Simulation summary

According to r2SCAN, interstitial B in L12 Pd3Au (Pm-3m) (remark: in a cell of 16 atoms) has a binding energy of one added B atom of 1.45 eV and a volume that one added B atom takes up of 7.2 Å³.